Simulation summary

At the PET-OMat-S (machine-learned potential) level, the neutral Si vacancy (V_Si) in Sc3NiGa3Si2 (#157) (relative to the pure elements, supercell of 27 atoms) shows a formation energy of 1.37 eV.